Simulation summary

compound, space group, case, method, remark, result
stannite CdAg2GeSe4, -, "(100) face, 5.9 Å film", PBEsol, -, electron affinity χ 4.41 eV
In4Pd5Hf, P4/mmm, -, r2SCAN, -, formation enthalpy -0.61 eV atom⁻¹
ordered HfSe1.5Te0.5, P2/m, "neutral interstitial lithium atom, 24-atom cell", rVV10, -, theoretical energy gap between occupied and unoccupied states 0.000 eV
Ga5InSe5S, Cm, "sheet, 1 layer", r2SCAN+D3(BJ), doubtful, E_vac − E_VBM 6.04 eV
AlZnCuY3Mg3, P-6, "lanthanum dopant on an yttrium site, 1 in 9", PBEsol, -, energy of substitution 0.31 eV
TiTaO4, P21/c, -, PBEsol, without LO-TO splitting, highest Γ-point phonon frequency 732 cm⁻¹
La4As2TeS, Imma, "neutral tellurium vacancy, 32-atom cell", LDA, -, DOS near EF (about ±0.4 eV) 0.435 states/eV per atom
Sn4In3, I4/mmm, "gallium dopant on an indium site (next to 8 In and 4 Sn), 1 in 15", HSE06, -, energy of substitution 0.17 eV
Bi2Mg2Ba, I4/mmm, "(101) face, 13.2 Å film", mBEEF, doubtful: it includes the strain energy of another functional's geometry, surface energy 0.49 J/m2
Ga3MgBa, I-4m2, "neutral antisite barium on the magnesium sublattice, 25-atom cell, from the pure elements", PET-OMAD-S (machine-learned potential), -, defect formation enthalpy ΔHf 1.22 eV
Sc2S3, Fddd, "(001) face, 5.5 Å film", r2SCAN, -, surface energy 0.67 J/m2
Al3Zn5La2, P-4m2, "neutral interstitial carbon atom, 30-atom cell, from the pure elements", N12, doubtful: it includes the strain energy of another functional's geometry, defect formation enthalpy ΔHf 1.61 eV
AgHfSc, -, "(001) film, about 12 Å thick ({001} on the underlying tetragonal axes)", PBEsol, -, DOS near EF (about ±0.2 eV) 1.678 states/eV per atom
Zn3Cd2MgO6, Pm, -, optB88-vdW, -, theoretical widest gap in the density of states around EF 0.431 eV; theoretical energy gap between occupied and unoccupied states 0.431 eV
VRb2As2, Ibam, "tantalum dopant on a vanadium site, 1 in 6", r2SCAN+rVV10, doubtful: it includes the strain energy of another functional's geometry, energy of substitution 0.15 eV
tetra-auricupride (CuAu), -, "lithium dopant on a copper site, 1 in 16", r2SCAN, "doubtful: the k-mesh, or the interpolation on it, may be too coarse", unit-cell parameter a 2.847 Å; lattice parameter c 3.584 Å
stannite-type SnZnCu2S4, -, "oxygen dopant on a sulfur site, 1 in 16", PBEsol, -, energy of substitution -0.48 eV
InZn2AuLa, I-4m2, "lead dopant on an indium site, 1 in 5", PBEsol, -, energy of substitution 0.27 eV
CuPd3, P6_3/mmc, "(0001) face, 6.7 Å film", PBEsol, -, E_vac − EF 5.33 eV
InCuCa, P31m, "neutral copper vacancy (next to 3 Ca and 6 In), 27-atom cell", PBEsol, -, DOS near EF (about ±0.4 eV) 0.562 states/eV per atom
MnTlCs2Cl6, -, "(110) film, about 8 Å thick (on the ordered crystal's own axes)", r2SCAN, -, E_vac − E_VBM 6.00 eV
CuGe, P6_3/mmc, "(11-20) face, 11.3 Å film", mBEEF, -, E_vac − EF 4.75 eV
BiCa, P4/mmm, "(110) face, 10.5 Å film", BEEF-vdW, -, E_vac − EF 3.58 eV
CaNbO3, R3c, -, PBEsol+DMFT, -, highest long-lived on-site d-electron moment in the paramagnetic (PM) phase 0.250 μB; max. instantaneous d moment 1.498 μB; m*/m_band 1.309